DFT results

crystal & space group & method & formation enthalpy [eV per atom] \\
\hline
Ni2ZrSnO6 & R3, rhombohedral & r2SCAN+U & -2.19 \\